DFT results

r²SCAN gives a N-for-O substitution (N_O) (site 1 of 24) in K4H4Se2Mo5O23 (No. 5) (1 in every 46 substituted) a total magnetization of the cell of 1.001 Bohr magnetons and a largest on-site spin moment of 0.648 Bohr magnetons.
LDA gives Al6PAs4Sb (Pm) a theoretical largest energy gap near the Fermi level of 0.798 eV and a theoretical gap between the highest occupied and lowest unoccupied levels of 0.798 eV.
r²SCAN gives a Sn-for-Al substitution (Sn_Al) (15-fold site) in Fe3Al2Si3 (No. 2) (1 in every 8 substituted) (remark: doubtful) a substitutional energy of 2.0 eV.
HISS predicts that SrPt2CuSi2 (No. 164) has a D(E) averaged from about 0.4 eV below to about 0.4 eV above E_F of 0.245 states/eV per atom.
r²SCAN predicts that Mo substituting for Fe in FeCuGe4 (Fmmm) (1 in 4) has a D(E) averaged from about 0.4 eV below to about 0.4 eV above E_F of 0.427 states/eV per atom.
GAM gives Ti4TaN4 (No. 87) a D(E) averaged from about 0.2 eV below to about 0.2 eV above E_F of 0.426 states/eV per atom.
r²SCAN+rVV10 gives Nb2TiC3 (C2/m) a D(E) averaged from about 0.4 eV below to about 0.4 eV above E_F of 0.322 states/eV per atom.
r²SCAN predicts that the (11-20) facet of CaTlSbCl6 (No. 149) (3.5 Å thick) has a theoretical smallest valence-to-conduction band gap at the same k-point of 2.717 eV.
r²SCAN predicts that the (001) facet of FeNi2 (No. 63) (5.2 Å thick) has a total magnetic moment per atom of 1.5 μB per atom.
optB88-vdW predicts that the (101) facet of Ti4IrRh (No. 123) (8.7 Å thick) has an electron work function of 2.9 eV.
TASK gives the (110) facet of MgCdTe2 (No. 26) (15.8 Å thick) an ionization potential (IP) of 5.9 eV.
GGA-PBEsol gives a Cd-for-In substitution (Cd_In) (site 2 of 3) in ScIn6AlN8 (No. 12) (1 in every 12 substituted) (remark: doubtful) a total magnetization of the cell of 0.189 Bohr magnetons and a largest on-site spin moment of 0.032 Bohr magnetons.